Calculated properties

Ba<sub>2</sub>In<sub>4</sub>Ga<sub>3</sub>Bi (P-4m2) by DFT (r2SCAN) -> hyperbolic spectral bandwidth Δ(ħω) 0.00 eV, avg. Im ε<sub>inter</sub> for λ from 800 to 2500 nm 35
MgNi<sub>6</sub>Ga<sub>5</sub> (Cmmm) by DFT (r2SCAN) -> E<sub>form</sub> -0.36 eV/atom
lanthanum vanadate (I4<sub>1</sub>/a) by DFT (r2SCAN) -> electron effective mass 3.50 m₀
KUWO<sub>6</sub> (Imma) by r²SCAN+U -> theoretical minimum direct band gap 1.56 eV, theoretical SOC-corrected band gap 1.31 eV
KPbScBr<sub>6</sub> (P-31c) by r²SCAN+rVV10 shifted to the HSE06 gap -> ordinary index n<sub>o</sub> at 589 nm (E ⊥ c) 2.01, refractive index at 589 nm for light polarized along c 1.92
SiO2 (P21/c) by DFT (r2SCAN) -> electron effective mass 0.54 m₀ [expt.: SiO2 (amorphous): electron mass = 0.5 m_e (film, tunnelling effective mass, thermally grown thin oxide, Fowler-Nordheim tunnelling)]
Sr2Pd9Al16 (Immm) by DFT (r2SCAN) -> avg. Bader charge (Sr) 1.35 e, avg. Bader charge (Pd) -2.92 e, avg. Bader charge (Al) 1.48 e
Zr<sub>2</sub>Al<sub>4</sub>C<sub>5</sub> (R-3m) by DFT (r2SCAN) -> unscreened Drude plasma energy 2.35 eV, lowest principal unscreened plasma frequency 1.10 eV, lowest bulk plasmon energy 19.95 eV, solar-weighted absorptance of an optically thick sample 64 %, VLT (10 nm film) 47 %, hyperbolic spectral bandwidth Δ(ħω) 0.00 eV
K2ZnGe2O6 (C2221) by r²SCAN + SOC -> VB spin splitting 0.00 meV, spin-orbit-induced spin splitting in the conduction band 0.00 meV
SrFeF5 (Cm) by r²SCAN+U -> Bader volume averaged over Sr sites 17.4 Å3, Bader volume averaged over Fe sites 7.3 Å3, Bader volume averaged over F sites 15.3 Å3
Tl<sub>2</sub>GeIBr<sub>3</sub> (I4mm) by DFT (r2SCAN) -> r2SCAN band gap without spin-orbit coupling 1.12 eV
CsPbFe2Br8 (Cm) by r²SCAN+U+rVV10 -> Bader volume averaged over Cs sites 40.2 Å3, Bader volume averaged over Pb sites 26.0 Å3, Bader volume averaged over Fe sites 13.7 Å3, Bader volume averaged over Br sites 39.8 Å3
SrPbCdO<sub>2</sub>Cl<sub>2</sub> (Cm) by DFT (r2SCAN) -> volume per atom 21.6 Å3/atom
Tl<sub>3</sub>CrSe<sub>3</sub> (P2<sub>1</sub>/m) by r²SCAN+rVV10 -> electron mass 12° off the ab-plane normal 0.20 m₀, electron m* (∥ b) 0.24 m₀, electron mass 12° off the a-axis 0.48 m₀
MnRh<sub>2</sub>Zn (P4/mmm) by DFT (r2SCAN) -> EFG V<sub>zz</sub> (Mn) -0.15 ×10²¹ V/m², Mn-site field-gradient asymmetry parameter 0.89, magnitude of the Mn quadrupole coupling constant 1.16 MHz, highest NQR transition frequency for Mn 0.313 MHz, EFG V<sub>zz</sub> (Rh) -1.46 ×10²¹ V/m², Rh-site field-gradient asymmetry parameter 0.96
Mn<sub>2</sub>Pt<sub>6</sub>Zn (P4<sub>2</sub>/mnm) by DFT (r2SCAN) -> theoretical E<sub>gap</sub> 0.00 eV